crystal & symmetry & case & method & remark & result \\
\hline
baddeleyite-type HfO$_{2}$ & - & Ru$_\text{Hf}$, total magnetic moment 3 μB for q = +1 and 2 μB for q = 0 & r²SCAN & the host also self-traps holes; such values missed their lab check & emission FWHM at 0 K for hole capture in charge state 0 0.46 eV \\
cubic BAs & - & V$_\text{B}$, total magnetic moment 3 μB for q = 0 and 2 μB for q = -1 & r²SCAN & the spin is unsure; such values missed their lab check & spectral width of the emission at T = 0 K (e⁻ capture, initial q = 0) 0.05 eV; emission FWHM at 0 K for hole capture in charge state -1 0.11 eV \\
wurtzite GaN & P63mc & Hg on Ga's site, net spin 2 μB at charge +1 and 1 μB at charge 0 & DD-r²SCAN & such values missed their lab check & spectral width of the emission at T = 0 K (e⁻ capture, initial q = +1) 0.34 eV \\
sapphire (Al$_{2}$O$_{3}$) & - & Br$_\text{O}$, total magnetic moment 0 μB for q = +5 and 1 μB for q = +4 & HISS & it has rearranged away from the named sites; one charge is never the lowest (negative U); an unsure charge correction; such values missed their lab check & spectral width of the emission at T = 0 K (e⁻ capture, initial q = +5) 0.72 eV \\
Si & - & V$_\text{Si}$, total magnetic moment 0 μB for q = 0 and 1 μB for q = -1 & r²SCAN & the spin is unsure; such values missed their lab check & emission FWHM at 0 K for hole capture in charge state -1 0.08 eV \\
beta-Si$_{3}$N$_{4}$ & - & N$_\text{i}$, N↑ − N↓ equivalent to 1 μB at q = -2 and 0 μB at q = -3, higher-lying local minimum at q = -2 & HISS & one charge is never the lowest (negative U); an unsure charge correction; such values missed their lab check & spectral width of the emission at T = 0 K (e⁻ capture, initial q = -2) 0.66 eV; emission FWHM at 0 K for hole capture in charge state -3 0.64 eV \\
AlN & - & Ge$_\text{N}$, total magnetic moment 1 μB for q = +4 and 2 μB for q = +3 & HISS & one charge is never the lowest (negative U); an unsure charge correction; such values missed their lab check & spectral width of the emission at T = 0 K (e⁻ capture, initial q = +4) 0.57 eV \\
alpha-quartz SiO2 & P3221 & Zn on Si's site, net spin 2 μB at charge +2 and 1 μB at charge +1 & HISS & it has rearranged away from the named sites; the same atoms are lower as another defect; the spin is unsure; such values missed their lab check & spectral width of the emission at T = 0 K (e⁻ capture, initial q = +2) 0.62 eV \\
monoclinic ZrO$_{2}$ & P2$_{1}$/c & V$_\text{Zr}$, total magnetic moment 1 μB for q = -3 and 0 μB for q = -4 & DD-r²SCAN & one charge is never the lowest (negative U); such values missed their lab check & spectral width of the emission at T = 0 K (e⁻ capture, initial q = -3) 0.65 eV \\
zinc-blende Si$_{0.5}$Ge$_{0.5}$ & - & nearest-neighbor B$_\text{Ge}$–V$_\text{Si}$ pair, ordered compound, not a random alloy, M$_{tot}$(q = -1) = 2 μB, M$_{tot}$(q = -2) = 1 μB & r²SCAN & the spin is unsure; the pair isn't bound at some charges; such values missed their lab check & spectral width of the emission at T = 0 K (e⁻ capture, initial q = -1) 0.04 eV; emission FWHM at 0 K for hole capture in charge state -2 0.10 eV \\
InGaZnO$_{4}$ & P2/m & S$_\text{O}$, cation-ordered structure, O site coordinated by 2 Ga + 2 Zn, average distance 1.99 Å, total magnetic moment 1 μB for q = +3 and 0 μB for q = +2, metastable configuration for q = +3 & DD-r²SCAN & one charge is never the lowest (negative U); an unsure charge correction; such values missed their lab check & spectral width of the emission at T = 0 K (e⁻ capture, initial q = +3) 0.43 eV \\
4H-SiC & P63mc & Ni on Si's site, on the hexagonal site of Si, net spin 1 μB at charge +1 and 2 μB at charge 0 & DD-r²SCAN & such values missed their lab check & spectral width of the emission at T = 0 K (e⁻ capture, initial q = +1) 0.36 eV \\
ZnO & - & Ag$_\text{Zn}$, total magnetic moment 2 μB for q = +1 and 1 μB for q = 0 & HISS & such values missed their lab check & spectral width of the emission at T = 0 K (e⁻ capture, initial q = +1) 0.37 eV \\
C & Fd-3m & Hg on C's site, net spin 1 μB at charge -1 and 0 μB at charge -2 & HISS & such values missed their lab check & spectral width of the emission at T = 0 K (e⁻ capture, initial q = -1) 0.16 eV; emission FWHM at 0 K for hole capture in charge state -2 0.16 eV \\
rutile TiO2 & P42/mnm & Ag on Ti's site, net spin 0 μB at charge +1 and 1 μB at charge 0 & DD-r²SCAN & the same atoms are lower as another defect; depends on the cell's size; such values missed their lab check & spectral width of the emission at T = 0 K (e⁻ capture, initial q = +1) 0.55 eV \\
hexagonal La2O3 & P-3m1 & vacancy of O, on the O site with 6 La neighbours at a mean 2.73 Å, net spin 0 μB at charge 0 and 1 μB at charge -1 & HISS & one charge is never the lowest (negative U); the host also self-traps holes; such values missed their lab check & emission FWHM at 0 K for hole capture in charge state -1 0.48 eV \\